Simulation summary

* amorphous B0.611C0.084N0.305:H (5 at.% H, 2.771 g/cm3): r²SCAN+rVV10 (remark: a learned potential made the glass; this method failed its lab check; its conductivities tend to be low) κAF(600 K) 2.77 W/m·K
* amorphous Hf35.2Al3.9O30.5N30.5: r²SCAN+rVV10 (remark: a learned potential made the glass; this method failed its lab check; its conductivities tend to be low) Allen–Feldman thermal conductivity κAF at 300 K 0.793 W/m·K, thermal diffusivity at 300 K 0.327 mm²/s
* amorphous indium-arsenic-selenium (12 at.% In, 28 at.% As and 60 at.% Se): r²SCAN+rVV10 (remark: a learned potential made the glass) Born effective charge averaged over As atoms 1.96 e, Born effective charge averaged over In atoms 3.13 e, Born effective charge averaged over Se atoms -1.54 e
* amorphous Ti65Hf23Nb12 oxide: r2SCAN meta-GGA (remark: a learned potential made the glass) static relative permittivity εr 28.702